## PtAuAgZn (space group P4mm, #99), point defect Mn$_\text{Pt}$, 1 out of 8
r2SCAN+rVV10 results
density of electronic states g(E) within roughly 0.4 eV on either side of the Fermi level: 0.284 states/eV per atom
spin polarization P close to the Fermi level: -5.96 %
total magnetic moment per cell: 4.345 μ_B
maximum site-projected spin moment: 4.219 μ_B

## NiAuSn4 (space group P4/mmm)
PET-OMat-S (machine-learned potential) results
elastic stiffness coefficient c$_{44}$: 8.16 GPa
isotropic Poisson ratio (VRH): 0.412
longitudinal sound speed in the polycrystalline material: 3.137 km s⁻¹
polycrystalline shear wave velocity: 1.212 km s⁻¹
Debye temperature from elastic constants: 142.8 K

## Mg$_4$AgIn$_5$ (space group P4/mmm, #123), neutral point defect Mg$_\text{In}$ (site 1 of 3), periodic cell with 40 atoms
GGA-PBEsol results
density of electronic states g(E) within roughly 0.4 eV on either side of the Fermi level: 0.389 states/eV per atom

## Nb$_2$V$_3$Al (space group R-3m, #166)
r2SCAN+SOC results
density of electronic states g(E) within roughly 0.4 eV on either side of the Fermi level: 1.048 states/eV per atom

## Pd$_8$Si$_2$P (space group C2/m, #12)
HSEsol results
density of electronic states g(E) within roughly 0.4 eV on either side of the Fermi level: 0.254 states/eV per atom

## Ti$_3$Mo$_2$Al (space group P4/mmm, #123)
GGA-PBEsol results
E$_f$: -0.24 eV/atom

## Al$_3$PAs$_2$(100) surface (space group I-4m2, #119), d$_{slab}$ = 7.9 Å
GGA-PBEsol results
conduction band minimum below the vacuum level: 4.40 eV

## TaWMo$_5$ (space group I4mm, #107), neutral point defect V$_\text{Mo}$ (site 5 of 5), pure-element reservoirs, 35-atom supercell
SG4 results
remark: doubtful: it includes the strain energy of another functional's geometry
E$_{form}$: 3.92 eV

## NaLiTeF$_6$ (space group P312, #149)
GGA-PBEsol results
electron band mass: 1.69 m_e

## In$_3$Ga$_2$Al$_3$As$_8$ (space group Cm, #8), point defect Cd$_\text{Ga}$ (site 1 of 2), 1 out of 6
r²SCAN results
substitution energy E$_{sub}$: 1.05 eV

## Rh$_2$NiZn$_3$ (space group P-3m1, #164)
LDA results
density of electronic states g(E) within roughly 0.4 eV on either side of the Fermi level: 0.578 states/eV per atom

## NbWMoSe$_6$ (space group Cm, #8), two-dimensional structure, 1L
rVV10 results
work function φ: 5.43 eV

## Pt10SeS7 (space group P1)
r²SCAN results
average bond length from S to its 4 closest atoms: 2.404 Å

## half-Heusler ZrPdGe (space group F-43m)
GGA-PBEsol results
compression modulus: 144 GPa

## Co$_3$Ni$_3$In$_2$ (space group Amm2, #38), neutral point defect In$_\text{Ni}$ (site 1 of 2), periodic cell with 32 atoms
r²SCAN results
mean outward displacement of first-shell atoms from the defect site: 0.074 Å
displacement d$_{max}$ of the most displaced host atom: 0.183 Å

## CrTiVSe$_4$ (space group P1, #1)
GGA-PBEsol results
remark: doubtful: it relaxed to a cell whose proportions differ from the given one's by over 8%
density of electronic states g(E) within roughly 0.4 eV on either side of the Fermi level: 0.637 states/eV per atom
spin polarization P close to the Fermi level: 8.17 %
maximum site-projected spin moment: 2.062 μ_B